MgCdSn2Si4O12 (space group C2) | MACE-MPA-0 (machine-learned potential) | bulk modulus B0 95 GPa